Q: What does r2SCAN give for a (001)-oriented MoTiSi$_{4}$ surface [C2/m, monoclinic] (d$_{slab}$ = 7.1 Å)?
A: The mean distance to the nearest neighbour is 2.449 Å, the distance between the film's outermost nuclei is 5.570 Å and the shortest distance between two atoms is 2.391 Å.

Task: estimate the HSE06+D3 result for a freestanding sheet of TeS$_{2}$ (tellurium disulfide) [C2, monoclinic] (4 ML).
Answer: mean distance to the nearest neighbour 2.175 Å, height between the outermost atoms 14.38 Å and mean spacing of the layers 4.281 Å

Q: What does r2SCAN give for a (100)-oriented Ru$_{2}$YGe$_{2}$ surface [I4/mmm, tetragonal] (d$_{slab}$ = 8.4 Å)?
A: The mean distance to the nearest neighbour is 2.546 Å, the distance between the film's outermost nuclei is 6.539 Å and the shortest distance between two atoms is 2.392 Å.

Task: estimate the r2SCAN result for a (010)-oriented TaTi$_{2}$Hf$_{3}$N$_{6}$ surface [C2/m, monoclinic] (d$_{slab}$ = 4.7 Å).
Answer: mean distance to the nearest neighbour 2.124 Å, distance between the film's outermost nuclei 3.042 Å and shortest distance between two atoms 2.065 Å

Q: What does r2SCAN give for a (11$\bar{2}$0)-oriented NiTi$_{3}$S$_{6}$ surface [R$\bar{3}$, rhombohedral] (d$_{slab}$ = 11.5 Å)?
A: The mean distance to the nearest neighbour is 2.329 Å, the distance between the film's outermost nuclei is 11.26 Å and the shortest distance between two atoms is 2.285 Å.

Task: estimate the PBEsol result for a slab model of the (110) surface of AgMg$_{3}$Sr$_{4}$ (thickness: approx. 11 Å, indexing: ordered cell, substitution: Ba for outermost Sr).
Answer: mean distance to the nearest neighbour 3.360 Å, height between the outermost atoms 9.432 Å and distance from a replaced site to the nearest atom of the rest of the film 3.573 Å

Task: estimate the r2SCAN result for the (001) surface of Y2GaTe [Cmcm] (6.2 Å film).
Answer: mean distance to the nearest neighbour 2.914 Å, distance between the film's outermost nuclei 4.514 Å and shortest distance between two atoms 2.664 Å

Task: estimate the HSE06 result for a (001)-oriented ordered Mg$_{0.5}$Cd$_{0.5}$O surface [Pmmn, orthorhombic] (d$_{slab}$ = 12.8 Å).
Answer: mean distance to the nearest neighbour 2.145 Å, distance between the film's outermost nuclei 11.00 Å and shortest distance between two atoms 2.081 Å

Task: estimate the r2SCAN result for the (010) surface of Pd2Sn [Pnma] (6.5 Å film).
Answer: mean distance to the nearest neighbour 2.690 Å, distance between the film's outermost nuclei 4.637 Å and shortest distance between two atoms 2.666 Å

Q: What does PBEsol give for the (100) surface of HoNi2B2C [I4/mmm] (5.2 Å film)?
A: The mean distance to the nearest neighbour is 1.819 Å, the distance between the film's outermost nuclei is 3.688 Å and the shortest distance between two atoms is 1.449 Å.

Q: What does r2SCAN give for the (100) surface of CaMg2Cu4 [I4/mmm] (6.6 Å film)?
A: The mean distance to the nearest neighbour is 2.530 Å, the distance between the film's outermost nuclei is 5.317 Å and the shortest distance between two atoms is 2.352 Å.

Task: estimate the r2SCAN result for a (100)-oriented NiK$_{3}$O$_{2}$ surface [P4$_{2}$/mnm, tetragonal] (d$_{slab}$ = 12.0 Å).
Answer: mean distance to the nearest neighbour 2.146 Å, distance between the film's outermost nuclei 10.06 Å and shortest distance between two atoms 1.707 Å

Q: What does PBEsol give for a (100)-oriented Bi$_{2}$VTi$_{4}$ surface [I4/mcm, tetragonal] (d$_{slab}$ = 10.4 Å)?
A: The mean distance to the nearest neighbour is 2.602 Å, the distance between the film's outermost nuclei is 8.853 Å and the shortest distance between two atoms is 2.418 Å.

Q: What does r2SCAN give for a (110)-oriented AuRu$_{4}$Sc$_{5}$ surface [P4/mmm, tetragonal] (d$_{slab}$ = 4.5 Å)?
A: The mean distance to the nearest neighbour is 2.598 Å, the distance between the film's outermost nuclei is 3.408 Å and the shortest distance between two atoms is 2.500 Å.

Q: What does r2SCAN give for a (100)-oriented InAgAu surface [P4/nmm, tetragonal] (d$_{slab}$ = 8.9 Å)?
A: The mean distance to the nearest neighbour is 2.849 Å, the distance between the film's outermost nuclei is 7.215 Å and the shortest distance between two atoms is 2.800 Å.

Task: estimate the PBEsol result for a (100) film of RbMgAgTe2 (about 9 Å thick, with S for the outermost Te).
Answer: mean distance to the nearest neighbour 2.852 Å, height between the outermost atoms 9.204 Å and distance from a replaced site to the nearest atom of the rest of the film 2.450 Å

Q: What does r2SCAN give for a (001)-oriented SnRuLa surface [C2/m, monoclinic] (d$_{slab}$ = 9.9 Å)?
A: The mean distance to the nearest neighbour is 2.505 Å, the distance between the film's outermost nuclei is 8.239 Å and the shortest distance between two atoms is 2.373 Å.

Q: What does PBEsol give for a (100)-oriented AlCaSi surface [I4$_{1}$md, tetragonal] (d$_{slab}$ = 6.3 Å)?
A: The mean distance to the nearest neighbour is 2.657 Å, the distance between the film's outermost nuclei is 4.623 Å and the shortest distance between two atoms is 2.417 Å.

Task: estimate the r2SCAN result for a (010)-oriented Sn$_{5}$CdSe$_{6}$ surface [C2/m, monoclinic] (d$_{slab}$ = 18.8 Å).
Answer: mean distance to the nearest neighbour 2.842 Å, distance between the film's outermost nuclei 16.69 Å and shortest distance between two atoms 2.747 Å

Task: estimate the r2SCAN result for a (11$\bar{2}$0)-oriented AlHf$_{4}$C$_{2}$Te surface [P$\bar{6}$m2, hexagonal] (d$_{slab}$ = 6.7 Å).
Answer: mean distance to the nearest neighbour 2.334 Å, distance between the film's outermost nuclei 6.573 Å and shortest distance between two atoms 2.150 Å

Q: What does PBEsol give for a slab model of the (100) surface of SnPd$_{2}$Ti (~8 Å thick ({110} of the parent tetragonal lattice), outermost Pd replaced by Rh)?
A: The mean distance to the nearest neighbour is 2.611 Å, the height between the outermost atoms is 6.825 Å and the distance from a replaced site to the nearest atom of the rest of the film is 2.422 Å.

Task: estimate the r2SCAN result for a (110)-oriented Ti$_{3}$Te$_{4}$ surface [C2/m, monoclinic] (d$_{slab}$ = 7.1 Å).
Answer: mean distance to the nearest neighbour 2.657 Å, distance between the film's outermost nuclei 6.736 Å and shortest distance between two atoms 2.592 Å

Task: estimate the HSE06 result for the (010) surface of Li3SbNi2O6 [C2/m] (8.9 Å film).
Answer: mean distance to the nearest neighbour 1.983 Å, distance between the film's outermost nuclei 7.204 Å and shortest distance between two atoms 1.935 Å

Task: estimate the r2SCAN+D3(BJ) result for a freestanding sheet of MoZrSe$_{4}$ [Cm, monoclinic] (1 monolayer).
Answer: mean distance to the nearest neighbour 2.587 Å, height between the outermost atoms 3.398 Å, lattice constant a 3.495 Å and lattice constant b 12.12 Å

Task: estimate the r2SCAN result for a (110)-oriented Ni$_{3}$CoFe surface [I4mm, tetragonal] (d$_{slab}$ = 3.5 Å).
Answer: mean distance to the nearest neighbour 2.363 Å, distance between the film's outermost nuclei 2.018 Å and shortest distance between two atoms 2.305 Å

Task: estimate the r2SCAN result for a (10$\bar{1}$0)-oriented Sn$_{2}$Sc$_{6}$Si surface [P$\bar{6}$2m, hexagonal] (d$_{slab}$ = 19.9 Å).
Answer: mean distance to the nearest neighbour 2.873 Å, distance between the film's outermost nuclei 18.15 Å and shortest distance between two atoms 2.744 Å

Task: estimate the PBEsol result for a (100) slab of Cu$_{2}$FeSnS$_{4}$ (CFTS) [I$\bar{4}$2m, tetragonal] (d$_{slab}$ = 10.8 Å) (remark: not the ground state).
Answer: mean distance to the nearest neighbour 2.234 Å, distance between the film's outermost nuclei 10.43 Å and shortest distance between two atoms 2.123 Å

Q: What does r2SCAN give for the (10-10) surface of BaY2S3 [P-3m1] (6.9 Å film)?
A: The mean distance to the nearest neighbour is 2.664 Å, the distance between the film's outermost nuclei is 5.751 Å and the shortest distance between two atoms is 2.522 Å.

Task: estimate the r2SCAN result for a (001)-oriented InPd$_{2}$ surface [Pnma, orthorhombic] (d$_{slab}$ = 4.1 Å).
Answer: mean distance to the nearest neighbour 2.693 Å, distance between the film's outermost nuclei 2.669 Å and shortest distance between two atoms 2.621 Å

Task: estimate the HSE06 result for a (010)-oriented GaIn$_{3}$PAs$_{3}$ surface [Cm, monoclinic] (d$_{slab}$ = 8.4 Å).
Answer: mean distance to the nearest neighbour 2.499 Å, distance between the film's outermost nuclei 7.142 Å and shortest distance between two atoms 2.340 Å

Task: estimate the PBEsol result for the (001) surface of In2Cu2Sn [C2/c] (5.7 Å film).
Answer: mean distance to the nearest neighbour 2.549 Å, distance between the film's outermost nuclei 4.040 Å and shortest distance between two atoms 2.470 Å

Q: What does r2SCAN give for a (10$\bar{1}$0)-oriented PtScY surface [P$\bar{6}$2m, hexagonal] (d$_{slab}$ = 12.2 Å)?
A: The mean distance to the nearest neighbour is 2.754 Å, the distance between the film's outermost nuclei is 11.07 Å and the shortest distance between two atoms is 2.532 Å.